Relaxed structures from a DFT study of a P vacancy near the interface of HfO2 on In-terminated InP(001)

They can include metastable forms and reference structures, such as a clean host or a free molecule. Learned potentials proposed many of the starting structures, and made any amorphous part.

A periodic cell (H4Hf80In96O182P79, charge -1), relaxed in HSE06:
441
Lattice="11.8136 11.8136 0 -11.8136 11.8136 0 -0.8021 0.7051 27.9106" pbc="T T T"
In -5.809 14.651 -0.001
H -2.324 10.569 0.091
In -2.726 5.704 0.213
In 4.829 9.083 0.241
O 1.368 13.391 0.234
O 1.467 1.503 0.261
In 0.025 8.889 0.317
In -6.558 9.325 0.253
In -2.782 17.458 0.266
In -0.125 20.684 0.291
In -0.152 3.266 0.575
H 9.83 10.549 0.697
In -3.121 11.993 0.689
In 8.792 12.009 0.677
In -0.337 14.876 0.754
In -9.028 11.947 1.212
In 2.75 11.963 1.199
P 7.171 16.344 1.534
P 1.496 4.919 1.634
P 6.867 10.456 1.615
P -4.777 16.469 1.632
P 1.3 16.596 1.649
P 4.027 19.385 1.631
P -1.695 7.544 1.657
P -1.753 19.319 1.681
P -4.888 10.515 1.822
P -7.414 13.705 1.906
P 4.356 13.734 1.884
P 1.092 22.173 2.042
P -1.664 1.84 2.063
P 1.314 10.187 2.14
P -1.795 13.466 2.227
In 5.653 17.885 2.997
In -3.294 8.984 3.125
In 8.457 9.06 3.052
In 2.729 3.345 3.234
In -0.161 6.123 3.2
In 2.659 15.143 3.223
In -0.248 17.877 3.209
In 5.316 6.428 3.305
In 3.16 8.573 3.334
In 5.715 11.982 3.267
In 8.518 15.068 3.332
In -6.171 12.011 3.398
In 11.516 12.013 3.419
In -3.417 15.08 3.353
In 2.677 20.719 3.366
In -0.215 11.849 3.45
P -4.744 7.506 4.623
P 1.289 1.732 4.703
P -1.72 4.703 4.715
P 7.147 7.576 4.699
P -1.825 10.39 4.739
P 4.203 10.515 4.74
P 9.961 10.459 4.681
P 1.284 13.492 4.705
P -1.775 16.462 4.739
P 4.212 16.527 4.68
P 4.205 4.656 4.812
P 1.259 7.535 4.775
P -7.703 10.501 4.782
P 7.125 13.492 4.77
P 1.153 19.315 4.802
P -4.712 13.477 4.858
In -0.288 14.918 6.149
In -0.275 3.149 6.163
In -3.245 6.115 6.181
In -6.174 8.995 6.167
In -0.261 8.999 6.197
In 5.693 9.054 6.205
In -3.201 11.945 6.222
In -9.16 12.021 6.231
In 2.704 11.98 6.192
In 8.594 11.974 6.204
In 5.609 14.985 6.167
In -3.242 17.921 6.215
In 2.701 17.894 6.221
In -0.338 20.861 6.181
In 2.673 6.065 6.273
In -6.204 14.958 6.277
P 1.178 16.412 7.639
P 1.163 4.603 7.698
P -1.763 7.558 7.676
P 4.167 7.587 7.697
P -4.69 10.455 7.667
P 1.187 10.523 7.669
P 7.152 10.503 7.709
P -1.721 13.425 7.681
P 10.088 13.448 7.663
P -7.693 13.485 7.719
P 4.146 13.509 7.657
P -4.715 16.441 7.722
P 7.091 16.437 7.673
P -1.765 19.384 7.692
P 4.147 19.387 7.7
P 1.146 22.343 7.669
In 2.647 9.038 9.15
In -6.178 11.965 9.074
In 5.634 12.007 9.072
In -3.223 14.913 9.121
In 8.58 14.924 9.102
In 2.644 14.969 9.122
In -0.28 17.899 9.127
In 2.622 20.858 9.14
In 2.632 3.157 9.167
In -0.303 6.089 9.157
In 5.601 6.099 9.193
In -3.214 9.005 9.176
In -0.272 11.955 9.201
In 5.607 17.896 9.175
In -3.211 20.829 9.197
In -0.297 23.787 9.204
P -1.772 4.584 10.588
P -4.695 7.531 10.647
P 1.148 7.577 10.649
P -7.674 10.542 10.551
P 4.152 10.56 10.55
P -4.707 13.407 10.572
P 7.106 13.43 10.579
P -10.649 13.514 10.648
P 1.182 13.518 10.627
P -1.753 16.403 10.579
P 4.043 16.476 10.647
P 1.143 19.389 10.644
P 4.046 4.666 10.668
P -1.703 10.41 10.694
P -4.692 19.353 10.662
P -1.705 22.237 10.71
In -6.256 14.895 11.945
In 5.55 14.907 11.947
In -6.208 9.069 12.003
In 5.607 9.08 12.011
In -3.243 11.895 12.043
In -9.124 12.031 12.014
In 2.694 12.037 12.013
In -0.247 3.245 12.126
In -3.226 6.002 12.107
In 8.561 11.907 12.05
In -0.231 15.058 12.112
In -3.217 17.814 12.104
In 2.53 6.124 12.212
In 2.536 17.939 12.197
In -0.31 8.901 12.301
In -0.31 20.719 12.303
P -1.793 13.49 13.414
P 10.008 13.495 13.43
P -4.809 16.322 13.43
P 6.999 16.329 13.435
P -7.696 7.706 13.521
P 4.12 7.706 13.527
P -10.492 10.537 13.511
P 1.324 10.536 13.506
P -4.75 10.47 13.553
P 7.06 10.48 13.563
P -7.637 13.458 13.565
P 4.17 13.471 13.567
P -1.811 7.321 13.737
P -1.814 19.141 13.739
P 0.969 4.77 13.767
P 0.971 16.592 13.753
In -0.452 11.853 14.692
In -8.966 15.238 14.73
In 2.849 15.261 14.731
In -0.454 23.672 14.695
In -3.485 14.696 14.829
In 8.316 14.705 14.84
In -6.193 17.929 14.778
In 5.625 17.943 14.776
In -3.401 8.872 14.994
In -6.02 12.099 15.022
In 5.785 12.113 15.021
In -3.401 20.693 15
In -8.819 9.391 15.062
In 2.994 9.392 15.064
O -1.628 10.178 15.166
O -1.627 21.996 15.174
O 3.987 5.07 15.596
O 3.998 16.896 15.593
In -0.819 6.001 15.791
In -0.806 17.828 15.785
O -2.34 4.309 15.888
O -4.74 7.167 15.885
O -4.606 13.314 15.914
O 7.197 13.321 15.923
O -2.332 16.118 15.874
O -4.744 18.964 15.895
O -7.323 10.648 15.992
O 4.481 10.662 15.989
H 2.203 8.933 16.519
H 2.185 20.755 16.507
O -0.406 7.934 16.73
O -0.404 19.759 16.736
O -0.22 11.827 16.75
O -9.307 14.874 16.782
O 2.517 14.906 16.78
O -0.228 23.655 16.756
Hf -1.11 9.862 17.05
O 0.923 5.64 17.136
O -3.206 9.044 17.147
O 0.946 17.469 17.121
O -3.212 20.871 17.149
Hf -1.107 21.683 17.057
Hf 3.079 5.087 17.412
Hf 3.117 16.932 17.42
O -6.757 12.972 17.627
O 5.047 12.98 17.628
O -4.832 15.436 17.713
O 6.983 15.442 17.715
Hf -2.902 4.086 17.792
O -5.005 11.247 17.79
O 6.801 11.25 17.798
Hf -2.904 15.907 17.774
O 2.989 18.933 17.849
O -1.577 5.752 17.917
O 2.981 7.082 17.86
Hf -4.634 7.415 17.869
Hf -6.983 10.865 17.935
Hf 4.822 10.874 17.932
O -2.718 13.867 17.901
O 9.083 13.859 17.913
O -1.558 17.567 17.894
Hf -4.642 19.227 17.875
O -0.086 2.837 17.963
O -0.037 14.62 17.963
Hf 0.963 7.549 18.225
O 5.784 8.82 18.237
Hf -4.725 13.341 18.152
Hf 7.078 13.343 18.161
Hf -8.424 13.834 18.246
Hf 3.375 13.844 18.238
Hf 0.972 19.371 18.227
O -6.004 8.821 18.259
O 0.592 9.546 18.319
O -2.072 11.121 18.319
O 9.749 11.123 18.34
O -7.438 15.689 18.342
O 0.601 21.368 18.32
Hf -0.914 1.092 18.386
O -6.346 6.332 18.391
O -8.889 11.79 18.404
O 2.918 11.795 18.408
Hf -0.911 12.894 18.381
O 4.381 15.686 18.352
O -6.335 18.155 18.453
Hf 0.039 4.558 18.819
Hf 0.068 16.359 18.783
O -3.98 5.613 18.934
O -3.971 17.421 18.922
Hf -3.724 10.193 19.042
Hf 8.089 10.195 19.042
O 2.016 4.817 19.201
O 2.035 16.674 19.196
Hf -7.58 7.681 19.423
Hf 4.233 7.698 19.413
O -3.323 7.987 19.4
O -3.323 19.799 19.389
O -7.837 9.794 19.529
O 3.973 9.792 19.525
Hf -5.849 16.375 19.47
Hf 5.97 16.387 19.456
O -1.916 4.161 19.621
O -11.389 11.899 19.608
O 0.426 11.891 19.61
O -1.891 15.977 19.584
Hf -9.954 10.457 19.671
Hf 1.851 10.453 19.669
O -0.225 6.839 19.859
O 2.127 8.196 19.933
O -4.104 12.285 19.895
O 7.703 12.279 19.904
O -5.528 14.402 19.854
O 6.292 14.412 19.86
O -0.225 18.678 19.864
O 2.131 20.012 19.944
Hf -2.318 6.328 20.014
Hf -2.302 18.141 19.987
O 3.066 14.293 20.149
O -8.738 14.273 20.162
O -1.431 1.507 20.527
O -1.428 13.302 20.504
O 4.132 17.443 20.52
O 4.124 5.502 20.576
O -5.029 9.836 20.642
O 6.78 9.814 20.637
O -2.343 10.153 20.622
O -2.349 21.944 20.626
O -6.808 12.127 20.709
O 5 12.117 20.693
O 0.282 4.061 20.807
O 0.31 15.88 20.763
Hf 2.293 4.293 21.158
Hf 2.308 16.129 21.16
Hf -0.891 23.282 21.239
O 0.534 9.903 21.335
Hf -0.872 11.475 21.261
O 0.531 21.713 21.332
O -6.982 8.015 21.377
O 4.824 7.958 21.36
Hf -6.859 10.228 21.433
Hf 4.956 10.224 21.422
Hf -5.045 13.235 21.422
Hf 6.75 13.224 21.426
Hf -1.597 3.304 21.505
O -8.993 11.113 21.481
O 2.819 11.105 21.478
Hf -1.573 15.105 21.458
O -5.32 16.817 21.503
O 6.477 16.835 21.495
O -2.527 5.23 21.744
Hf 1.013 7.804 21.725
O -2.502 17.055 21.717
Hf 0.98 19.617 21.72
Hf -8.404 13.089 21.789
Hf 3.381 13.083 21.764
Hf -3.622 9.925 22.149
O -3.564 14.579 22.053
O 8.226 14.569 22.08
Hf 8.185 9.912 22.153
O 1.849 5.981 22.349
O -9.829 14.496 22.322
O 1.992 14.51 22.316
Hf 4.993 17.964 22.344
O 1.804 17.8 22.361
Hf -6.83 17.912 22.359
O -3.64 8.013 22.537
O 5.001 13.929 22.536
O -3.639 19.811 22.543
O -5.088 11.438 22.627
O 6.717 11.425 22.623
O -11.408 12.251 22.588
O 0.424 12.274 22.614
O -6.778 13.945 22.552
O -0.442 7.737 22.94
O 2.321 8.784 22.944
O -2.139 11.205 22.86
O 9.666 11.218 22.853
O -0.45 19.563 22.967
O 2.299 20.584 22.966
O 3.915 16.363 23.083
Hf -3.986 4.628 23.19
Hf -10.203 10.684 23.246
O -0.6 15.155 23.188
O -7.894 16.322 23.248
Hf -3.913 16.454 23.168
O -0.67 3.372 23.318
Hf 1.614 10.696 23.257
O -7.196 10.217 23.419
O 4.638 10.173 23.397
O -9.121 12.551 23.736
O 2.74 12.567 23.733
O -5.328 6.081 23.872
Hf -11.075 13.834 23.862
Hf 0.754 13.895 23.886
O -5.303 17.854 23.869
O 4.024 6.809 24.137
O 3.999 18.628 24.141
O -2.781 5.981 24.327
O -3.803 9.886 24.297
O 8.02 9.868 24.285
O -0.074 10.046 24.31
O 6.53 15.113 24.338
O -2.733 17.8 24.337
O -0.07 21.875 24.315
Hf 2.173 5.69 24.429
Hf 4.59 14.844 24.411
O -5.153 15.054 24.375
Hf 2.176 17.518 24.421
Hf -3.808 7.787 24.514
Hf -7.076 14.825 24.475
Hf -3.78 19.592 24.524
Hf -5.584 10.926 24.627
Hf 6.22 10.897 24.644
O -2.78 15.311 24.607
O -2.902 3.477 24.669
O 1.846 3.659 24.696
O 2.147 15.444 24.676
O -0.997 0.967 24.792
O 0.124 5.943 24.835
O -5.859 8.493 24.771
O 5.984 8.464 24.8
Hf -8.091 8.828 24.788
Hf 3.737 8.822 24.762
Hf -1.944 10.823 24.841
O -1.021 12.746 24.768
Hf -1.954 22.652 24.836
Hf -0.142 8.069 24.921
O -6.636 12.727 24.935
O 0.142 17.759 24.859
Hf -0.124 19.907 24.939
O 5.246 12.744 24.951
O -9.372 10.394 25.111
O 2.437 10.381 25.096
Hf -1.452 4.736 25.224
O 1.937 7.645 25.221
O 7.931 12.019 25.315
O -3.861 12.085 25.291
Hf -1.43 16.577 25.33
O 1.94 19.454 25.279
O -2.043 8.606 25.378
O -2.03 20.434 25.404
Hf 7.755 13.952 25.638
Hf -6.353 6.565 25.725
Hf -3.869 14.001 25.681
Hf -6.316 18.343 25.709
Hf -8.452 12.126 25.76
Hf 3.402 12.097 25.764
O -10.467 13.144 25.83
O 1.402 13.088 25.847
O -0.097 15.112 25.908
O -6.725 16.398 26.039
O 4.972 16.448 26.003
O 4.762 10.43 26.055
O -7.002 10.467 26.107
O -0.279 3.429 26.328
O -8.148 14.248 26.324
O -4.521 6.948 26.417
O 3.696 14.224 26.356
O -4.481 18.705 26.416
O 2.298 5.276 26.625
O 4.147 7.716 26.644
O -7.671 7.798 26.645
Hf -0.578 13.025 26.643
Hf -0.644 1.227 26.699
Hf 1.818 3.314 26.668
Hf 1.837 15.107 26.664
O 2.222 17.077 26.67
O -1.123 11.094 26.804
O -1.154 22.905 26.779
O 9.313 13.724 26.982
O -2.32 13.937 27.034
O 0.212 8.226 27.065
O 0.206 20.061 27.097
O -2.1 5.208 27.157
O -2.092 16.914 27.235
O -5.041 14.097 27.332
O 6.714 14.087 27.343
In 2.074 7.274 27.435
In 1.992 19.006 27.511
O -8.703 11.628 27.724
O 3.072 11.692 27.7
In 5.115 15.301 27.837

A periodic cell (H4Hf80In96O182P79, charge -2, net moment 1 μB), relaxed in HSE06:
441
Lattice="11.8136 11.8136 0 -11.8136 11.8136 0 -0.8021 0.7051 27.9106" pbc="T T T"
H -2.402 10.524 0.031
H 9.427 10.544 0.079
O 1.34 1.669 0.228
In -2.672 5.649 0.218
In 4.752 9.021 0.236
O 1.346 13.407 0.218
In -2.735 17.379 0.199
In 0.004 8.865 0.298
In -6.527 9.339 0.296
In -0.131 20.64 0.262
In -3.111 11.993 0.635
In 8.504 11.878 0.695
In -0.317 14.903 0.741
In -0.274 3.142 0.794
In 2.721 11.946 1.182
In -9.092 11.991 1.165
P 7.177 16.315 1.533
P -4.726 16.392 1.515
P -1.802 19.311 1.642
P 4.026 19.385 1.629
P 1.366 4.862 1.708
P -1.716 7.529 1.661
P 1.296 16.617 1.668
P 6.705 10.356 1.751
P -4.885 10.555 1.843
P -7.505 13.743 1.894
P 4.325 13.712 1.893
P 1.043 22.196 1.995
P 1.225 10.227 2.121
P 9.958 13.459 2.09
P -1.79 13.465 2.177
In 5.157 6.411 3.029
In 5.641 17.872 2.995
In 8.364 8.949 3.119
In -3.315 8.993 3.127
In 2.63 15.13 3.233
In -0.295 17.889 3.197
In 2.652 3.342 3.297
In -0.218 6.119 3.258
In 3.053 8.65 3.315
In -3.433 15.055 3.288
In 2.642 20.737 3.332
In -0.261 11.867 3.439
In -6.234 12.047 3.372
In 5.594 11.959 3.365
In 8.451 15.006 3.365
In 11.441 11.942 3.462
P -4.77 7.504 4.62
P 1.202 1.69 4.719
P -1.789 4.664 4.728
P 6.985 7.477 4.671
P -1.863 10.407 4.745
P 9.888 10.39 4.708
P 1.236 13.502 4.72
P -1.833 16.468 4.714
P 4.189 16.521 4.681
P 4.157 4.693 4.795
P 1.19 7.561 4.805
P -7.743 10.508 4.764
P 4.089 10.531 4.832
P -4.762 13.503 4.831
P 7.051 13.467 4.818
P 1.12 19.331 4.78
In -0.344 14.94 6.137
In -0.333 3.128 6.183
In -3.296 6.099 6.19
In -6.213 8.999 6.151
In -0.321 9.01 6.22
In 5.626 9.021 6.192
In 8.54 11.941 6.222
In -9.212 12.001 6.232
In -3.261 11.964 6.202
In -6.27 14.985 6.247
In 5.554 14.985 6.202
In -3.329 17.917 6.187
In 2.664 17.902 6.202
In -0.38 20.828 6.203
In 2.623 6.069 6.263
In 2.632 12.017 6.256
P 1.139 16.424 7.63
P 1.113 4.598 7.695
P -1.822 7.551 7.686
P 4.108 7.578 7.713
P -4.735 10.461 7.656
P 1.122 10.531 7.703
P 7.089 10.474 7.712
P -1.772 13.435 7.673
P 10.033 13.425 7.677
P -7.737 13.481 7.7
P 4.094 13.531 7.704
P -4.769 16.432 7.724
P 7.044 16.435 7.695
P -1.825 19.353 7.687
P 4.112 19.388 7.691
P 1.103 22.324 7.679
In -6.224 11.968 9.063
In 5.593 11.999 9.075
In -3.271 14.915 9.118
In 8.537 14.915 9.113
In 2.591 14.996 9.144
In -0.324 17.895 9.126
In 2.588 20.849 9.145
In 2.592 3.153 9.153
In -0.347 6.084 9.155
In 5.555 6.094 9.193
In -3.267 9.008 9.174
In 2.601 9.04 9.156
In -0.334 11.971 9.213
In 5.562 17.903 9.185
In -3.254 20.816 9.192
In -0.335 23.777 9.211
P -1.81 4.578 10.592
P -7.707 10.539 10.55
P 4.111 10.56 10.557
P -4.752 13.403 10.571
P 7.065 13.422 10.587
P -10.681 13.509 10.646
P 1.136 13.529 10.638
P -1.79 16.397 10.58
P 1.108 19.38 10.647
P 4.002 4.657 10.669
P -4.737 7.535 10.655
P 1.103 7.572 10.651
P -1.754 10.412 10.697
P 4.001 16.487 10.669
P -4.733 19.346 10.665
P -1.742 22.223 10.708
In -6.294 14.894 11.946
In -6.245 9.073 12.013
In 5.575 9.082 12.01
In -3.291 11.895 12.046
In 8.532 11.901 12.047
In -9.151 12.03 12.014
In 2.658 12.045 12.011
In 5.514 14.906 11.952
In -0.278 3.242 12.122
In -3.257 6.006 12.106
In -0.275 15.062 12.124
In -3.245 17.818 12.102
In 2.495 6.125 12.21
In 2.499 17.947 12.218
In -0.348 8.906 12.296
In -0.338 20.718 12.302
P -1.833 13.486 13.413
P 9.986 13.485 13.423
P -4.838 16.324 13.423
P 6.971 16.328 13.433
P -7.726 7.709 13.536
P 4.087 7.708 13.524
P -10.511 10.531 13.511
P 1.296 10.537 13.501
P -4.787 10.472 13.565
P 7.035 10.478 13.562
P -7.668 13.455 13.572
P 4.139 13.468 13.575
P -1.838 7.323 13.734
P -1.83 19.136 13.736
P 0.94 4.765 13.768
P 0.941 16.585 13.772
In -0.478 11.857 14.685
In -8.99 15.242 14.735
In 2.824 15.255 14.748
In -0.468 23.674 14.694
In -3.517 14.703 14.825
In 8.3 14.705 14.829
In -6.208 17.943 14.77
In 5.606 17.945 14.778
In -3.419 8.877 14.992
In -6.052 12.103 15.039
In 5.767 12.115 15.025
In -3.41 20.697 14.989
In -8.841 9.395 15.077
In 2.972 9.399 15.062
O -1.647 10.18 15.163
O -1.633 21.993 15.168
O 3.981 5.067 15.581
O 3.982 16.891 15.593
In -0.808 6.002 15.775
In -0.796 17.822 15.776
O -2.342 4.301 15.865
O -4.755 7.169 15.881
O -4.623 13.312 15.91
O 7.193 13.316 15.913
O -2.34 16.112 15.857
O -4.752 18.987 15.868
O -7.344 10.643 16.012
O 4.475 10.651 15.992
H 2.175 8.953 16.515
H 2.163 20.748 16.518
O -0.398 7.938 16.712
O -0.224 11.826 16.74
O -0.392 19.754 16.728
O -9.302 14.883 16.786
O 2.517 14.898 16.798
O -0.213 23.64 16.751
Hf -1.112 9.86 17.043
Hf -1.102 21.675 17.048
O 0.95 5.645 17.121
O -3.209 9.041 17.142
O 0.963 17.467 17.127
O -3.205 20.858 17.138
Hf 3.11 5.103 17.414
Hf 3.124 16.931 17.431
O -6.762 12.969 17.618
O 5.056 12.974 17.619
O -4.816 15.435 17.697
O 6.996 15.438 17.705
Hf -2.887 4.082 17.771
O 2.992 7.104 17.835
O -5.007 11.243 17.786
O 6.809 11.245 17.792
Hf -2.883 15.895 17.761
O -1.554 5.743 17.88
Hf -4.63 7.413 17.866
Hf 4.829 10.869 17.932
O -2.721 13.853 17.894
O 9.096 13.855 17.902
O -0.067 14.632 17.946
O -1.544 17.553 17.872
O 2.999 18.93 17.862
Hf -4.624 19.235 17.851
O -0.067 2.817 17.955
Hf -6.985 10.864 17.953
Hf -4.726 13.336 18.145
Hf 0.974 7.555 18.209
Hf 7.088 13.34 18.154
Hf -8.424 13.837 18.247
Hf 3.394 13.843 18.249
Hf 0.978 19.369 18.227
O -5.998 8.819 18.268
O 5.812 8.819 18.254
O 0.589 9.549 18.315
O -2.071 11.118 18.316
O 9.747 11.119 18.314
O -7.422 15.677 18.333
O 4.397 15.685 18.349
O 0.6 21.362 18.332
Hf -0.907 1.077 18.387
O -6.337 6.33 18.396
O -8.887 11.79 18.424
O 2.926 11.797 18.407
Hf -0.91 12.891 18.374
O -6.332 18.143 18.37
Hf 0.07 4.55 18.79
Hf 0.074 16.362 18.785
O -3.962 5.61 18.913
O -3.956 17.429 18.89
Hf -3.725 10.191 19.041
Hf 8.097 10.197 19.046
O 2.043 4.823 19.191
O 2.044 16.653 19.2
Hf -7.568 7.675 19.436
Hf 4.244 7.672 19.402
O -3.312 7.983 19.392
Hf -5.825 16.383 19.423
O -3.31 19.804 19.386
O -7.835 9.784 19.54
O 3.974 9.787 19.513
Hf 5.989 16.384 19.451
O -1.889 4.167 19.591
O -11.376 11.891 19.615
O 0.429 11.893 19.6
O -1.886 15.979 19.581
Hf -9.95 10.445 19.685
Hf 1.858 10.452 19.663
O -0.215 6.841 19.838
O -5.526 14.403 19.836
O 6.294 14.409 19.847
O -0.221 18.656 19.846
O 2.133 8.194 19.921
O -4.11 12.278 19.889
O 7.712 12.286 19.891
Hf -2.296 6.324 19.992
Hf -2.296 18.141 19.982
O 2.134 20.004 19.953
O -8.727 14.284 20.162
O 3.086 14.291 20.161
O -1.417 1.494 20.512
O 4.142 5.619 20.491
O -1.425 13.306 20.5
O 4.144 17.431 20.526
O -5.026 9.823 20.641
O 6.798 9.835 20.645
O -2.345 10.151 20.617
O -2.334 21.984 20.624
O -6.815 12.116 20.691
O 5.01 12.121 20.695
O 0.312 4.062 20.771
O 0.313 15.872 20.768
Hf 2.318 4.3 21.161
Hf 2.314 16.119 21.164
O 4.85 7.999 21.347
O 0.538 9.903 21.325
Hf -0.87 11.474 21.253
Hf -0.852 23.295 21.272
O -6.974 8.005 21.388
Hf -6.849 10.226 21.447
Hf 4.961 10.217 21.406
Hf -5.061 13.232 21.408
Hf 6.766 13.233 21.423
O -5.312 16.821 21.446
O 0.55 21.716 21.351
Hf -1.57 3.298 21.467
O -8.979 11.096 21.507
O 2.823 11.111 21.469
Hf -1.571 15.109 21.457
O 6.499 16.831 21.484
O -2.501 5.239 21.72
Hf 1.019 7.801 21.712
O -2.503 17.049 21.703
Hf 1.017 19.622 21.744
Hf -8.427 13.081 21.785
Hf 3.399 13.083 21.78
O -3.57 14.571 22.03
O 8.245 14.579 22.047
Hf -3.619 9.915 22.149
Hf 8.207 9.938 22.158
O 1.832 5.98 22.347
O -9.829 14.501 22.322
O 1.989 14.503 22.317
Hf -6.799 17.939 22.307
Hf 5.015 17.946 22.349
O 1.834 17.793 22.367
O -3.627 8.001 22.536
O -6.797 13.919 22.54
O 5.025 13.935 22.542
O -3.593 19.835 22.527
O -5.094 11.428 22.616
O 6.758 11.459 22.63
O -11.372 12.27 22.625
O 0.421 12.272 22.604
O -0.432 7.735 22.932
O 2.339 8.785 22.918
O -2.132 11.19 22.853
O 9.702 11.202 22.869
O -0.434 19.553 22.965
O 2.31 20.583 22.994
O -7.875 16.339 23.056
O 3.944 16.349 23.105
Hf -3.934 16.439 23.149
O -0.599 3.353 23.212
Hf -3.932 4.63 23.174
Hf 1.616 10.691 23.245
O -0.608 15.182 23.213
Hf -10.183 10.698 23.287
O -7.166 10.184 23.437
O 4.669 10.194 23.385
O 2.722 12.552 23.731
O -9.092 12.568 23.768
O -5.285 17.868 23.816
Hf 0.765 2.08 23.924
O -5.292 6.058 23.869
Hf 0.758 13.883 23.898
O 4.035 6.798 24.093
O 4.03 18.615 24.147
O -2.723 5.968 24.332
O -3.801 9.871 24.294
O 8.033 9.88 24.305
O -0.059 10.028 24.308
O -5.224 15.083 24.338
O -2.719 17.781 24.301
O -0.04 21.854 24.344
Hf 2.218 5.691 24.411
Hf -7.18 14.839 24.432
Hf 4.657 14.83 24.44
O 6.6 15.093 24.373
Hf 2.218 17.492 24.426
Hf -3.779 7.766 24.512
Hf -3.753 19.589 24.5
O -2.817 3.477 24.585
Hf -5.574 10.937 24.633
Hf 6.236 10.935 24.638
O -2.824 15.289 24.57
O 2.21 3.601 24.686
O 6.005 8.446 24.746
Hf 3.771 8.819 24.733
O 2.166 15.421 24.68
O -0.954 0.912 24.776
O 0.167 5.91 24.81
O -5.83 8.45 24.804
Hf -8.061 8.807 24.814
Hf -1.932 10.803 24.833
O -0.989 12.72 24.751
O 0.178 17.733 24.83
Hf -1.929 22.634 24.85
Hf -0.119 8.047 24.913
O -6.623 12.737 24.942
O 5.212 12.739 24.93
Hf -0.1 19.877 24.936
O -9.331 10.382 25.135
O 2.457 10.362 25.08
O 1.962 7.637 25.205
O -3.856 12.082 25.242
Hf -1.396 16.521 25.225
Hf -1.398 4.706 25.256
O 7.97 12.083 25.28
O 1.967 19.432 25.294
O -2.025 8.597 25.367
O -2.005 20.418 25.4
Hf -3.942 13.996 25.624
Hf -6.314 6.545 25.734
Hf 7.888 13.995 25.671
Hf -6.288 18.343 25.666
O -0.048 3.252 25.836
Hf -8.426 12.113 25.807
Hf 3.396 12.077 25.764
O -10.371 13.062 25.94
O 1.414 13.064 25.862
O -0.082 15.064 25.864
O -6.829 16.418 25.934
O 4.786 10.43 26.047
O 4.998 16.422 26.003
O -6.963 10.455 26.137
O -4.464 6.878 26.419
O -8.09 14.227 26.431
O 3.712 14.21 26.384
O -4.449 18.676 26.368
O 4.201 7.726 26.58
Hf -0.605 13.023 26.636
Hf -0.607 1.234 26.666
Hf 1.867 3.322 26.673
O 2.221 5.289 26.655
O -7.642 7.756 26.658
Hf 1.846 15.082 26.661
O 2.235 17.051 26.68
O -1.141 11.085 26.795
O -1.17 22.917 26.808
O -2.368 13.897 26.968
O 9.468 13.945 26.96
O 0.202 8.207 27.051
O 0.22 20.033 27.095
O -2.004 5.092 27.191
O -2.018 16.88 27.153
O -5.067 14.062 27.296
O 6.726 14.053 27.331
In 2.111 7.312 27.447
In 2.015 18.984 27.514
O 3.06 11.654 27.705
O -8.689 11.615 27.776
In -6.633 15.332 27.84
In 5.118 15.278 27.845
